Simulation summary

Calculations on gaseous ZrCl (name: zirconium monochloride) with ωB97M-V//ωB97X-D3(BJ) (remark: a ground state's spin is unsure) yield a spin multiplicity of the ground state of 4.
With ωB97M-V//ωB97X-D3(BJ), we obtain for gaseous Al(CH3NCH2)(N(CH3)2)2 a ground-state spin multiplicity of 2.
Calculations on gaseous Mo(iPrCp)H2 (name: dihydrido(isopropylcyclopentadienyl)molybdenum) with ωB97M-V//ωB97X-D3(BJ) yield a spin multiplicity of the ground state of 4.
Calculations on gaseous Sc(NH2)⁻ (anion of: amidoscandium) with ωB97M-V//ωB97X-D3(BJ) yield a spin multiplicity of the ground state of 2.
With ωB97M-V//ωB97X-D3(BJ), we obtain for gaseous TaCl2Br2⁺ (cation of: dibromodichlorotantalum) a spin multiplicity of the ground state of 1.
Calculations on gaseous IrF2(NH2)⁻ (anion of: amidodifluoroiridium) with ωB97M-V//ωB97X-D3(BJ) yield a spin multiplicity of the ground state of 2.
Calculations on gaseous Ir(acac)⁻ (anion of: (acetylacetonato)iridium) with ωB97M-V//ωB97X-D3(BJ) (remark: a ground state's spin is unsure) yield a spin multiplicity of the ground state of 4.
With ωB97M-V//ωB97X-D3(BJ), we obtain for gaseous Ni(acac)⁻ (anion of: (acetylacetonato)nickel) a spin multiplicity of the ground state of 3.
Calculations on gaseous PdCp(NH2) (name: amido(cyclopentadienyl)palladium) with ωB97M-V//ωB97X-D3(BJ) yield a spin multiplicity of the ground state of 1.
With ωB97M-V//PBE0-D3(BJ), we obtain for gaseous CoHF a ground-state spin multiplicity of 4.
With ωB97M-V//ωB97X-D3(BJ), we obtain for gaseous CoF(CO)3 (name: tricarbonylfluorocobalt) (remark: a ground state's spin is unsure) a spin multiplicity of the ground state of 3.
With ωB97M-V//ωB97X-D3(BJ), we obtain for gaseous Si2⁻ (anion of: disilicon) a spin multiplicity of the ground state of 2.
Calculations on gaseous Ru(Me-amd)2(CO)2 (Me-amd: N,N'-dimethylacetamidinato) with ωB97M-V//PBE0-D3(BJ) yield a ground-state spin multiplicity of 1.
With ωB97M-V//ωB97X-D3(BJ), we obtain for gaseous TiCl3⁺ (cation of: titanium trichloride) a spin multiplicity of the ground state of 1.
With ωB97M-V//ωB97X-D3(BJ), we obtain for gaseous ZrCl2Br⁺ (cation of: bromodichlorozirconium) a spin multiplicity of the ground state of 1.
With ωB97M-V//PBE0-D3(BJ), we obtain for gaseous Ge(iPr-fmd)2 (iPr-fmd: N,N'-diisopropylformamidinato) a ground-state spin multiplicity of 1.
Calculations on gaseous ReOF2⁺ (cation of: difluorooxorhenium) with ωB97M-V//ωB97X-D3(BJ) (remark: a ground state's spin is unsure) yield a spin multiplicity of the ground state of 3.
Calculations on gaseous CI2 with ωB97M-V//PBE0-D3(BJ) yield a ground-state spin multiplicity of 1.
With ωB97M-V//ωB97X-D3(BJ), we obtain for gaseous WOCl2 (name: dichlorooxotungsten) (remark: a ground state's spin is unsure) a spin multiplicity of the ground state of 3.
With ωB97M-V//ωB97X-D3(BJ), we obtain for gaseous V(NEtMe)2⁺ (cation of: bis(ethylmethylamido)vanadium) a spin multiplicity of the ground state of 3.
With ωB97M-V//PBE0-D3(BJ), we obtain for gaseous Rh(acac)(cod) (acac: acetylacetonato, cod: 1,5-cyclooctadiene) a ground-state spin multiplicity of 1.
With ωB97M-V//ωB97X-D3(BJ), we obtain for gaseous GeCl(NMe2) (name: chloro(dimethylamido)germanium) a spin multiplicity of the ground state of 1.
With ωB97M-V//PBE0-D3(BJ), we obtain for gaseous Co(tmeda)Cl2 (tmeda: tetramethylethylenediamine) a ground-state spin multiplicity of 4.
With ωB97M-V//PBE0-D3(BJ), we obtain for gaseous Cu(triaz) (triaz: 1,3-diisopropyltriazenido) a ground-state spin multiplicity of 1.